Simulation summary

With HSE06 ΔSCF on r²SCAN+rVV10 geometries, we obtain for a Zr atom (bonded to 4 N, and to 2 O of the surface) of intact adsorbed Zr(NMe2)4 on hydroxylated monoclinic ZrO2(-111), with 4.5 bridging OH per nm² (coverage 0.75 per nm²) (remark: not checked against measurements; a bond of the surface opens; less sure for a transition metal in a compound) a Zr 3d5/2 binding energy shift referenced to Zr bonded to 4 N in gas-phase tetrakis(dimethylamido)zirconium of 0.35 eV. Calculations on a Zr atom (in C6H18N3Zr; bonded to 3 N, and to 2 N of the surface) of the adsorbed product of the step N-H* + Zr(NMe2)4 → N-Zr(NMe2)3* + HNMe2 on (101) facet of SiO2 in the α-cristobalite phase capped with 4.9 NH2 per nm² (adsorbate coverage of 0.61 per nm²) with HSE06 ΔSCF on r²SCAN+rVV10 geometries (remark: not checked against measurements; one of several forms of this termination; the surface is metastable, as it has a lower form; the product may have lower forms; less sure for a transition metal in a compound) yield a Zr 3d5/2 binding energy shift referenced to Zr bonded to 4 N in gas-phase tetrakis(dimethylamido)zirconium of -0.51 eV. With PBEsol ΔSCF on r²SCAN+rVV10 geometries, we obtain for a Zr atom (in a molecule with no bond to the surface; bonded to 3 N and 5 C) of intact adsorbed ZrCp(NMe2)3 on β-Si3N4(0001) (6.0 NH2/nm², 6.0 NH/nm²) (adsorbate coverage of 0.67 per nm²) (remark: not checked against measurements; less sure for a transition metal in a compound) a ΔBE Zr 3d5/2 vs. isolated ZrCp(NMe2)3 molecule (Zr bonded to 3 N and 5 C) of -0.59 eV.